According to LAK on r2SCAN geometries, a Zn atom (bonded to 4 O; 2.96 Å from the defect) at an O vacancy (charge +2; the missing O was bonded to 2 In and 1 Ga; nearest metals Ga at 2.2 Å, In at 2.3 Å, In at 2.4 Å, Zn at 3.0 Å and In at 3.0 Å) in amorphous indium gallium zinc oxide with an atomic ratio of In:Ga:Zn = 4:1:1 (remark: such values missed their lab check; a learned potential made the glass; includes a lasting rearrangement of the glass) has a ⁶⁷Zn C_Q of 28.3 MHz. According to PBEsol ΔSCF on r2SCAN+rVV10 geometries, a surface Si atom (bonded to F and 2 Si, and to F of the adsorbate; 1.5 Å below the adsorbate-free surface's top heavy atom) beside reacted NF3 (split into N (on Si) and 3 × F (on Si)) on Si(100)-(2×1), with one F on each dimer atom (coverage 0.85 per nm²) (remark: other products may be lower) has a Si 2p3/2 core-level binding energy (CLBE, from the surface's pre-adsorption vacuum level, aligned to one measured peak) of 107.59 eV and a ΔBE(Si 2p3/2) vs. the substrate peak of 1.95 eV. At the RPBE on rescaled rev-vdW-DF2 geometries level, O ingress at the Al-terminated (100) face of NiAl (oxygen coverage 1.5 nm⁻², from the most favorable site on the surface to the most favorable one at most 2.15 Å beneath it) (remark: not checked against measurements; run without spin, though it may be magnetic) shows an effective barrier for the overall process, ZPE not included of 3.46 eV. At the BEEF-vdW on rev-vdW-DF2 geometries level, an ordered monolayer of the amine C4H11N (R-NH2 → RNH2*, R = butyl) on clean rutile TiO2(110) (5.23 molecules/nm², 2 per cell) (remark: not checked against measurements; sensitive to the slab's thickness; not every molecule is bonded to the surface) shows an energy of reaction per attached molecule starting from the unfunctionalised substrate and the gas (negative if downhill) of -0.95 eV.